DFT results

| Compound | Case | Theory | Remark | Arrhenius activation energy of molecular desorption (250 °C) [eV] | Log10 of the prefactor of molecular desorption in s⁻¹ (250 °C) | Log10 of the rate constant of molecular desorption in s⁻¹ (150 °C) | Log10 of the rate constant of molecular desorption in s⁻¹ (250 °C) | Log10 of the rate constant of molecular desorption in s⁻¹ (350 °C) |
|---|---|---|---|---|---|---|---|---|
| OH-terminated amorphous SiO$_2$ (4.1 OH nm⁻²) | RuO4 adsorbed on a full inhibitor layer of pivalic acid (bound by tBuCOOH + OH* → C5H9O2* + H2O; 2.8 per nm²), less one molecule per cell,, 1.45 nm² cell | transition-state theory on r2SCAN+rVV10 | not checked against measurements; one patch of a glass that a learned potential made; the slab has a lower form; with estimated vibrations | 0.45 | 15.4 | 10.0 | 11.1 | 11.7 |